First-principles data

We ran Meep, on r2SCAN on Sc3Te3Se [I4_132] and found that its extinction ratio of the wire-grid polariser at a wavelength of 365 nm is 21.0 dB and its wire grid polarizer transmission (365 nm) is 68 %.
We ran r2SCAN+U on CrTiSbO6 [P-421m] and found that its min. optical phonon freq. (Γ point) is 116 cm⁻¹.